Calculated properties

crystal, space group, case, functional, remark, result
α-GaN, -, "Fe-Al pair (Fe(Ga)–Al(Ga)), net spin 5 μB at charge 0 and 4 μB at charge -1", DD-r²SCAN + one-dimensional multiphonon theory with HSE06 coupling, "such values missed their lab check badly, and real capture can be far faster", direct multiphonon capture cross-section at 300 K (electron capture at charge 0) 3.9e-17 cm²
bixbyite In2O3, -, "vacancy-Ga pair (V(In)–Ga(In)), on the In site with 6 O neighbours at a mean 2.19 Å and the In site with 6 O neighbours at a mean 2.19 Å, net spin 1 μB at charge -2 and 0 μB at charge -3, in a metastable form at charge -3", r²SCAN + one-dimensional multiphonon theory with HSE06 coupling, "one charge is never the lowest (negative U); such values missed their lab check badly, and real capture can be far faster", direct multiphonon capture cross-section at 300 K (electron capture at charge -2) 2.7e-18 cm²
ZnTe, F-43m, "Sb on Zn's site, net spin 0 μB at charge +1 and 1 μB at charge 0", r²SCAN + one-dimensional multiphonon theory with HSE06 coupling, "one vibration describes it poorly; such values missed their lab check badly, and real capture can be far faster", direct multiphonon capture cross-section at 300 K (electron capture at charge +1) 3.6e-13 cm²
β-Ga2O3, C2/m, "Be on Ga's site next to a vacancy of O, on the Ga site with 6 O neighbours at a mean 2.00 Å and the O site with 3 Ga neighbours at a mean 1.87 Å, net spin 1 μB at charge 0 and 0 μB at charge -1, in a metastable form at charge 0", HSE06 + one-dimensional multiphonon theory, "one charge is never the lowest (negative U); such values missed their lab check badly, and real capture can be far faster", direct multiphonon capture cross-section at 300 K (electron capture at charge 0) 5.5e-14 cm²; direct multiphonon capture cross-section at 150 K (electron capture at charge 0) 5.6e-14 cm²; direct multiphonon capture cross-section at 450 K (electron capture at charge 0) 5.4e-14 cm²; direct multiphonon capture coefficient at 300 K (electron capture at charge 0) 1.2e-06 cm³/s; activation energy of the capture cross-section near 300 K (electron capture at charge 0) 0.00 eV
rhombohedral AlLaO3, R-3c, "vanadium-for-Al substitution, net spin 2 μB at charge 0 and 3 μB at charge -1", r²SCAN + one-dimensional multiphonon theory with HSE06 coupling, "the carrier changes its orbital on the way; from an extrapolated curve; such values missed their lab check badly, and real capture can be far faster", direct multiphonon capture cross-section at 300 K (electron capture at charge 0) 1.5e-16 cm²
anatase (O2Ti), -, "Al-for-Ti substitution, net spin 1 μB at charge 0 and 0 μB at charge -1", HSE06 + one-dimensional multiphonon theory, "the same atoms are lower as another defect; the host also self-traps holes; from an extrapolated curve; near or past the s-wave limit, so it only shows fast capture; such values missed their lab check badly, and real capture can be far faster", direct multiphonon capture cross-section at 300 K (hole capture at charge -1) 2.6e-14 cm²; direct multiphonon capture cross-section at 150 K (hole capture at charge -1) 4.6e-14 cm²; direct multiphonon capture cross-section at 450 K (hole capture at charge -1) 2e-14 cm²; direct multiphonon capture coefficient at 300 K (hole capture at charge -1) 2.5e-07 cm³/s; activation energy of the capture cross-section near 300 K (hole capture at charge -1) -0.02 eV
monoclinic HfO2, P2_1/c, "Si-C pair (Si(Hf)–C(O)), on the O site with 4 Hf neighbours at a mean 2.20 Å, net spin 0 μB at charge 0 and 1 μB at charge -1", HISS + one-dimensional multiphonon theory with HSE06 coupling, "it has rearranged away from the named sites; one charge is never the lowest (negative U); a lower electronic state was found; one vibration describes it poorly; from an extrapolated curve; near or past the s-wave limit, so it only shows fast capture; such values missed their lab check badly, and real capture can be far faster", direct multiphonon capture cross-section at 300 K (electron capture at charge 0) 1.3e-14 cm²
wurtzite AlN, P63mc, "Zn on Al's site next to a vacancy of Al, net spin 3 μB at charge +1 and 2 μB at charge 0", HSE06 + one-dimensional multiphonon theory, "the same atoms are lower as another defect; the spin is unsure; may be a broken-symmetry spin state; near or past the s-wave limit, so it only shows fast capture; such values missed their lab check badly, and real capture can be far faster", direct multiphonon capture cross-section at 300 K (hole capture at charge 0) 5.4e-14 cm²; direct multiphonon capture cross-section at 150 K (hole capture at charge 0) 8.2e-14 cm²; direct multiphonon capture cross-section at 450 K (hole capture at charge 0) 4e-14 cm²; direct multiphonon capture coefficient at 300 K (hole capture at charge 0) 5e-07 cm³/s; activation energy of the capture cross-section near 300 K (hole capture at charge 0) -0.02 eV
zinc-blende GaAs, F-43m, "Au on Ga's site, net spin 3 μB at charge +1 and 2 μB at charge 0", HSE06 + one-dimensional multiphonon theory, "the spin is unsure; one charge would lose its carrier to a band; such values missed their lab check badly, and real capture can be far faster", direct multiphonon capture cross-section at 300 K (hole capture at charge 0) 8.5e-16 cm²; direct multiphonon capture cross-section at 150 K (hole capture at charge 0) 2.2e-16 cm²; direct multiphonon capture cross-section at 450 K (hole capture at charge 0) 1.2e-15 cm²; direct multiphonon capture coefficient at 300 K (hole capture at charge 0) 1.3e-08 cm³/s; activation energy of the capture cross-section near 300 K (hole capture at charge 0) 0.03 eV
beta-N4Si3, P6_3/m, "C-for-Si substitution, net spin 1 μB at charge -1 and 0 μB at charge -2", HSE06 + one-dimensional multiphonon theory, "one charge is never the lowest (negative U); from an extrapolated curve; other routes probably dominate; such values missed their lab check badly, and real capture can be far faster", direct multiphonon capture cross-section at 300 K (hole capture at charge -2) 7.8e-19 cm²; direct multiphonon capture cross-section at 150 K (hole capture at charge -2) 1e-18 cm²; direct multiphonon capture cross-section at 450 K (hole capture at charge -2) 1.2e-18 cm²; direct multiphonon capture coefficient at 300 K (hole capture at charge -2) 9.1e-12 cm³/s; activation energy of the capture cross-section near 300 K (hole capture at charge -2) 0.01 eV
monoclinic GaInO4Zn, P2/m, "O-W pair (O(i)–W(In)), with its cations ordered, on the In site with 6 O neighbours at a mean 2.19 Å, net spin 0 μB at charge +3 and 1 μB at charge +2, in a metastable form at charge +2", r²SCAN + one-dimensional multiphonon theory with HSE06 coupling, "one charge is never the lowest (negative U); other routes probably dominate; the repulsion is overstated; such values missed their lab check badly, and real capture can be far faster", direct multiphonon capture cross-section at 300 K (hole capture at charge +2) 2.3e-23 cm²
3C-CSi, -, "Au-for-Si substitution, net spin 3 μB at charge 0 and 2 μB at charge -1", DD-r²SCAN + one-dimensional multiphonon theory with HSE06 coupling, "the spin is unsure; from an extrapolated curve; such values missed their lab check badly, and real capture can be far faster", direct multiphonon capture cross-section at 300 K (electron capture at charge 0) 6e-17 cm²
tetragonal O3SrTi, -, "Tc-for-Ti substitution, net spin 1 μB at charge +2 and 2 μB at charge +1", HISS + one-dimensional multiphonon theory with HSE06 coupling, "depends on the cell's size; may include a distortion of the host itself; from an extrapolated curve; depends on where the coupling is taken; such values missed their lab check badly, and real capture can be far faster", direct multiphonon capture cross-section at 300 K (hole capture at charge +1) 1.2e-17 cm²
HfO4Zr, Pc, "C-for-O substitution, on the O site with 2 Hf + 2 Zr neighbours at a mean 2.19 Å, net spin 0 μB at charge +4 and 1 μB at charge +3, in a metastable form at charge +4", DD-r²SCAN + one-dimensional multiphonon theory with HSE06 coupling, "it has rearranged away from the named sites; from an extrapolated curve; other routes probably dominate; such values missed their lab check badly, and real capture can be far faster", direct multiphonon capture cross-section at 300 K (electron capture at charge +4) 5.8e-22 cm²
monoclinic ZrO2, P21/c, "C on O's site, on the O site with 3 Zr neighbours at a mean 2.09 Å, net spin 1 μB at charge +1 and 0 μB at charge 0, in a metastable form at charge 0", r²SCAN + one-dimensional multiphonon theory with HSE06 coupling, "one charge is never the lowest (negative U); the host also self-traps holes; other routes probably dominate; such values missed their lab check badly, and real capture can be far faster", direct multiphonon capture cross-section at 300 K (hole capture at charge 0) 9.3e-23 cm²
c-Si, -, "Cr-B pair (Cr(i)–B(Si)), net spin 4 μB at charge +1 and 5 μB at charge 0", r²SCAN + one-dimensional multiphonon theory with HSE06 coupling, "one charge would lose its carrier to a band; such values missed their lab check badly, and real capture can be far faster", direct multiphonon capture cross-section at 300 K (hole capture at charge 0) 7.4e-17 cm²
α-Al2O3, -, "Na-for-Al substitution, net spin 3 μB at charge +1 and 2 μB at charge 0", DD-r²SCAN + one-dimensional multiphonon theory with HSE06 coupling, "the spin is unsure; from an extrapolated curve; such values missed their lab check badly, and real capture can be far faster", direct multiphonon capture cross-section at 300 K (hole capture at charge 0) 2.3e-15 cm²
diamond-cubic Ge, -, "Ga-Al pair (Ga(Ge)–Al(Ge)), net spin 1 μB at charge -1 and 0 μB at charge -2", HISS + one-dimensional multiphonon theory with HSE06 coupling, "the pair isn't bound at some charges; from an extrapolated curve; other routes probably dominate; such values missed their lab check badly, and real capture can be far faster", direct multiphonon capture cross-section at 300 K (hole capture at charge -2) 5e-14 cm²
ceria (CeO2), Fm-3m, "Sc-for-Ce substitution, net spin 2 μB at charge +1 and 1 μB at charge 0", HSE06 + one-dimensional multiphonon theory, "the same atoms are lower as another defect; the carrier changes its orbital on the way; from an extrapolated curve; such values missed their lab check badly, and real capture can be far faster", direct multiphonon capture cross-section at 300 K (hole capture at charge 0) 1.3e-14 cm²; direct multiphonon capture cross-section at 150 K (hole capture at charge 0) 2e-14 cm²; direct multiphonon capture cross-section at 450 K (hole capture at charge 0) 1e-14 cm²; direct multiphonon capture coefficient at 300 K (hole capture at charge 0) 1.4e-07 cm³/s; activation energy of the capture cross-section near 300 K (hole capture at charge 0) -0.02 eV
cubic BN, F-43m, "Fe-for-B substitution, net spin 0 μB at charge +1 and 1 μB at charge 0, in a metastable form at charge 0", HSE06 + one-dimensional multiphonon theory, "a lower electronic state was found; other routes probably dominate; such values missed their lab check badly, and real capture can be far faster", direct multiphonon capture cross-section at 300 K (hole capture at charge 0) 4.8e-20 cm²; direct multiphonon capture cross-section at 150 K (hole capture at charge 0) 4.9e-20 cm²; direct multiphonon capture cross-section at 450 K (hole capture at charge 0) 7.2e-20 cm²; direct multiphonon capture coefficient at 300 K (hole capture at charge 0) 5.6e-13 cm³/s; activation energy of the capture cross-section near 300 K (hole capture at charge 0) 0.01 eV
rutile GeO2, P42/mnm, "Fe on Ge's site, net spin 3 μB at charge +1 and 2 μB at charge 0", HSE06 + one-dimensional multiphonon theory, "other routes probably dominate; such values missed their lab check badly, and real capture can be far faster", direct multiphonon capture cross-section at 300 K (hole capture at charge 0) 8.9e-23 cm²; direct multiphonon capture cross-section at 150 K (hole capture at charge 0) 1e-22 cm²; direct multiphonon capture cross-section at 450 K (hole capture at charge 0) 9.7e-23 cm²; direct multiphonon capture coefficient at 300 K (hole capture at charge 0) 9.2e-16 cm³/s; activation energy of the capture cross-section near 300 K (hole capture at charge 0) 0.00 eV
zinc-blende SeZn, F-43m, "Se-on-Zn antisite defect, net spin 0 μB at charge +2 and 1 μB at charge +1", DD-r²SCAN + one-dimensional multiphonon theory with HSE06 coupling, "a lower electronic state was found; the carrier changes its orbital on the way; from an extrapolated curve; other routes probably dominate; such values missed their lab check badly, and real capture can be far faster", direct multiphonon capture cross-section at 300 K (electron capture at charge +2) 3.4e-22 cm²